Computed values

Calculations on a neutral germanium vacancy (V_Ge) (site 1 of 4) in Si₃CGe₂ (P3m1, no. 156) (cell size N_atoms = 36) with PBE (remark: doubtful) yield a total magnetization of the cell of 0.143 μ_B and a maximum spin magnetic moment on a single atom of 0.007 μ_B. With PBEsol, we obtain for lead at the gallium position (Pb_Ga) in InGaAl₂N₄ (P4̄2m, no. 111) (site fraction 1/4) a total magnetization of the cell of 0.925 μ_B and a maximum spin magnetic moment on a single atom of 0.121 μ_B. Calculations on nickel at the lithium position (Ni_Li) (site 3 of 3) in Li₄H₈O₄Br₃Cl (Pm, no. 6) (12.5% Ni-doped) with PBEsol yield a total magnetization of the cell of 1 μ_B and a maximum spin magnetic moment on a single atom of 0.873 μ_B. With PBEsol, we obtain for a neutral indium vacancy (V_In) in Cu₂InAlO₄ (P3̄m1, no. 164) (cell size N_atoms = 32) (remark: doubtful) a total magnetization of the cell of 2.999 μ_B. Calculations on a neutral chlorine vacancy (V_Cl) (6-fold site) in Li₆ZnCl₈ (Fm3̄m, no. 225) (cell size N_atoms = 30) with PBE yield a total magnetization of the cell of 1 μ_B and a maximum spin magnetic moment on a single atom of 0.023 μ_B. With PBE, we obtain for neutral zinc on the germanium site (Zn_Ge) (site 2 of 2) in MgZnGe₄O₁₀ (Amm2, no. 38) (cell size N_atoms = 48) a total magnetization of the cell of 2 μ_B and a maximum spin magnetic moment on a single atom of 0.310 μ_B. With PBEsol, we obtain for Bi substituting for S in WS2 (P63/mmc) (1 in 16) (remark: doubtful: the moment doesn't fit the electron count, so bands are partly filled on this k-mesh) a total magnetization of the cell of 0.813 μ_B and a maximum spin magnetic moment on a single atom of 0.230 μ_B. Calculations on titanium at the antimony position (Ti_Sb) (5-fold site) in MnSb₂Se₄ (C2/m, no. 12) (25% Ti-doped) with rev-vdW-DF2 (remark: doubtful: the moment doesn't fit the electron count, so bands are partly filled on this k-mesh) yield a total magnetization of the cell of 8.807 μ_B and a maximum spin magnetic moment on a single atom of 4.111 μ_B. Calculations on a neutral nitrogen vacancy (V_N) (site 1 of 4) in GeSi₂N₄ (Cc, no. 9) (cell size N_atoms = 28) with r2SCAN yield a total magnetization of the cell of 1 μ_B and a maximum spin magnetic moment on a single atom of 0.150 μ_B. With AM05, we obtain for silicon at the arsenic position (Si_As) in SrAs₂O₆ (P3̄1m, no. 162) (site fraction 1/6) a total magnetization of the cell of 1 μ_B and a maximum spin magnetic moment on a single atom of 0.128 μ_B. With r2SCAN, we obtain for Sb substituting for Se in Mg2Zn2S3Se (P3m1) (under +1.6% of biaxial strain in the (0001) plane (on the ordered crystal's own axes), 1 in 4) (remark: doubtful: the moment doesn't fit the electron count, so bands are partly filled on this k-mesh) a total magnetization of the cell of 0.778 μ_B and a maximum spin magnetic moment on a single atom of 0.189 μ_B. Calculations on a neutral Cu interstitial in GaAl2P2As (P3m1) (24-atom cell) with LDA (remark: doubtful) yield a total magnetization of the cell of 0.000 μ_B and a maximum spin magnetic moment on a single atom of 0.000 μ_B. Calculations on a neutral arsenic vacancy (V_As) in cristobalite-type BAsO₄ (cell size N_atoms = 30) with revTPSS yield a total magnetization of the cell of 1 μ_B and a maximum spin magnetic moment on a single atom of 0.190 μ_B. With LDA, we obtain for lead at the indium position (Pb_In) (site 4 of 6) in In₆Ga₂Se₅S₃ (P3m1, no. 156) (5.56% Pb-doped) (remark: doubtful) a total magnetization of the cell of 0.246 μ_B and a maximum spin magnetic moment on a single atom of 0.046 μ_B. With PBE, we obtain for a neutral oxygen vacancy (V_O) (5-fold site) in LiCo₂O₄ (P2/m, no. 10) (cell size N_atoms = 28) a total magnetization of the cell of 3.996 μ_B and a maximum spin magnetic moment on a single atom of 0.436 μ_B. With PBE, we obtain for a neutral aluminum vacancy (V_Al) in cubic AlN (F4̄3m, no. 216) (cell size N_atoms = 54) a total magnetization of the cell of 3 μ_B and a maximum spin magnetic moment on a single atom of 0.438 μ_B. With PBE, we obtain for oxygen at the nitrogen position (O_N) (site 1 of 8) in GeSi₅N₈ (Pm, no. 6) (site fraction 1/16) a total magnetization of the cell of 0.999 μ_B and a maximum spin magnetic moment on a single atom of 0.328 μ_B. With r2SCAN+D3(BJ), we obtain for neutral selenium on the molybdenum site (Se_Mo) in WMoSe₄ (P3̄m1, no. 164) (cell size N_atoms = 36) (remark: doubtful) a total magnetization of the cell of 0.125 μ_B and a maximum spin magnetic moment on a single atom of 0.053 μ_B. Calculations on Nb substituting for Mo (site 2 of 4) in Mo4S3Se5 (P3m1) (1 in 12) with HSE06 (remark: doubtful) yield a total magnetization of the cell of 0.332 μ_B and a maximum spin magnetic moment on a single atom of 0.065 μ_B. Calculations on a neutral hydrogen vacancy (V_H) (12-fold site) in Sr₂H₃I (P3̄m1, no. 164) (cell size N_atoms = 24) with PBE+D4 (remark: doubtful: the moment doesn't fit the electron count, so bands are partly filled on this k-mesh) yield a total magnetization of the cell of 0.852 μ_B and a maximum spin magnetic moment on a single atom of 0.134 μ_B. With SCAN, we obtain for a neutral antimony vacancy (V_Sb) (site 3 of 3) in Al₂AsSb (P1, no. 1) (cell size N_atoms = 24) (remark: doubtful: the moment doesn't fit the electron count, so bands are partly filled on this k-mesh) a total magnetization of the cell of 0.664 μ_B and a maximum spin magnetic moment on a single atom of 0.081 μ_B. With r2SCAN, we obtain for chlorine at the oxygen position (Cl_O) (site 4 of 8) in NiS₂O₈ (R3, no. 146) (site fraction 1/24) a total magnetization of the cell of 1 μ_B and a maximum spin magnetic moment on a single atom of 1.066 μ_B. With HSEsol, we obtain for bismuth at the tellurium position (Bi_Te) (next to 3 Cd and 1 Mg) in MgCdTe₂ (P3m1, no. 156) (site fraction 1/18) (remark: doubtful) a total magnetization of the cell of 1 μ_B. Calculations on bismuth at the silicon position (Bi_Si) in SiGe₃C₄ (P4̄3m, no. 215) (site fraction 1/4) with LDA (remark: doubtful: the moment doesn't fit the electron count, so bands are partly filled on this k-mesh) yield a total magnetization of the cell of 0.777 μ_B and a maximum spin magnetic moment on a single atom of 0.143 μ_B. Calculations on copper at the lead position (Cu_Pb) in PbF₂ (Immm, no. 71) (biaxial ε∥ = +1.6% on (110), doping level 1/8) with r2SCAN (remark: doubtful) yield a total magnetization of the cell of 1 μ_B. Calculations on a neutral arsenic vacancy (V_As) (3-fold site) in a sheet of As₂Se₃ (cell size N_atoms = 30) with PBE (remark: doubtful) yield a total magnetization of the cell of 0.456 μ_B and a maximum spin magnetic moment on a single atom of 0.118 μ_B. Calculations on Sb substituting for Si in SiO2 (P6322) (25% Sb) with rVV10 yield a total magnetization of the cell of 0.982 μ_B and a maximum spin magnetic moment on a single atom of 0.226 μ_B. With PBE, we obtain for chlorine at the tellurium position (Cl_Te) in a sheet of WSeTe (site fraction 1/12) (remark: doubtful) a total magnetization of the cell of 0.488 μ_B and a maximum spin magnetic moment on a single atom of 0.054 μ_B. Calculations on aluminum at the nickel position (Al_Ni) in PdNi (R3̄m, no. 166) (6.25% Al-doped) with LDA (remark: doubtful) yield a total magnetization of the cell of 14.04 μ_B. With rev-vdW-DF2, we obtain for a neutral S-on-P antisite in MnPS3 (C2/m) (30-atom cell) a total magnetization of the cell of 1 μ_B and a maximum spin magnetic moment on a single atom of 4.128 μ_B. With PBE+D3(BJ), we obtain for a neutral tungsten vacancy (V_W) in WMoS₂Se₂ (P6̄m2, no. 187) (cell size N_atoms = 24) (remark: doubtful: the moment doesn't fit the electron count, so bands are partly filled on this k-mesh) a total magnetization of the cell of 0.740 μ_B and a maximum spin magnetic moment on a single atom of 0.119 μ_B. With PBE+D3, we obtain for a neutral As vacancy in B2SbAs (P-4m2) (32-atom cell) (remark: doubtful) a total magnetization of the cell of 1 μ_B.